bare Mo(110), reaction MoCl5 → MoCl4* + Cl* at a full inhibitor layer of acetone (bound by acetone → C3H5O* + ½ H2; 4.6 per nm²), 1.54 nm² cell; rev-vdW-DF2//r2SCAN+rVV10 (remark: not checked against measurements; from a constrained structure, not a true saddle; the adsorbed precursor is ionized, so this holds only at about one per cell; the inhibitors move aside, over an unknown barrier); activation barrier (from the adsorbed state): 0.54 eV